crystal; symmetry; case; functional; remark; common logarithm of the vacancy content per matrix atom that puts half of the C in C–vacancy complexes at 100 °C; common logarithm of the vacancy content per matrix atom that puts half of the C in C–vacancy complexes at 400 °C; common logarithm of the vacancy content per matrix atom that puts half of the C in C–vacancy complexes at 800 °C
NiAl; Pm-3m; C trapped at a vacancy of Ni; PBEsol on rescaled r2SCAN geometries; not checked against measurements; -5.9; -3.5; -2.4
cobalt aluminide (CoAl); Pm-3m; C trapped at a vacancy of Al; PBEsol on rescaled r2SCAN geometries; "not checked against measurements; run without spin, though r2SCAN would give the crystal moments"; -34.6; -19.5; -12.6
tantalum nitride (TaN); P-6m2; C trapped at a vacancy of Ta; PBEsol on rescaled r2SCAN geometries; not checked against measurements; -38.2; -21.2; -13.3
ruthenium monosilicide (RuSi); Pm-3m; C trapped at a vacancy of Ru; DFT (r2SCAN); not checked against measurements; -14.8; -8.6; -5.8